{"formula": "orthorhombic titanium cobalt nickel silicide (Ti3Co2NiSi3)", "sg": "Amm2, #38", "case": "(110) facet, 7.0 Å film", "xc": "DFT-PBE", "D(E) averaged from about 0.2 eV below to about 0.2 eV above EF [states/eV per atom]": 0.875}
{"formula": "rhombohedral Sc2CO (10-10) surface", "sg": "R-3m, #166", "case": "4.6 Å film", "xc": "DFT (r2SCAN)", "average nearest-neighbour interatomic distance [angstrom]": 2.072, "film thickness measured between the outermost atomic centers [angstrom]": 4.715, "shortest nearest-neighbor distance [angstrom]": 2.009}
{"formula": "orthorhombic ordered CsPbBr1.5Cl1.5", "sg": "Fmmm, #69", "xc": "DFT-PBEsol", "remark": "doubtful: the cell and its end members may not have kept one structure", "energy of mixing ΔE_mix (reference states: CsPbBr3 and CsPbCl3, both in space group Pm-3m) [meV atom⁻¹]": 1.966}
{"formula": "orthorhombic cobalt nickel silicide (CoNiSi2)", "sg": "Pmc2_1, #26", "case": "(010) facet, 5.7 Å film", "xc": "PET-OMat-S (machine-learned potential)", "specific surface energy [J m-2]": 2.89}
{"formula": "orthorhombic ordered In0.375Al0.5Ga0.125As", "sg": "Amm2, #38", "xc": "DFT (r2SCAN)", "conduction-band effective mass [m0]": 0.11}
{"formula": "orthorhombic AlIn2AsSb2", "sg": "Imm2, #44", "case": "Ge atom occupying an Al lattice site (Ge_{Al}), under -4.5% of biaxial strain in the (001) plane ({001} on the underlying tetragonal axes), 1 in 5", "xc": "PET-OMAD-S (machine-learned potential)", "energy of substitution [eV]": 0.92}
{"formula": "monoclinic ordered Na0.5Li0.5CoO2", "sg": "C2/m, #12", "xc": "DFT-PBEsol", "remark": "doubtful: it includes the strain energy of another functional's geometry", "E_form [eV atom⁻¹]": -1.57}
{"formula": "YInAl2O6", "sg": "R32", "xc": "DFT-PBE", "remark": "doubtful: the cell and its end members may not have kept one structure", "energy of mixing ΔE_mix (reference states: YAlO3 and InAlO3, both in space group R-3c) [meV atom⁻¹]": 12.13}
{"formula": "AgInSSe", "sg": "R3m", "case": "(11-20) surface, 3.8 Å film", "xc": "DFT (LDA)", "CBM depth below vacuum [eV]": 3.57}
{"formula": "SnSb2Te4", "case": "Tl atom occupying a Sn lattice site (Tl_{Sn}) in a sheet, under +1% of biaxial strain in its plane, 1 in 4", "xc": "PBE+D3(BJ)", "vacuum work function [eV]": 5.04}
{"formula": "monoclinic GeSi2", "sg": "Cm, #8", "case": "neutral Si-on-Ge antisite defect (Si_{Ge}) (site 3 of 3), 36-atom cell, Ge-rich", "xc": "DFT-PBEsol", "formation enthalpy [eV]": -0.01}
{"formula": "monoclinic hafnium tin sulfide (Hf2SnS6)", "sg": "C2/m, #12", "xc": "HSE06@PBE", "calculated smallest direct gap [eV]": 2.303}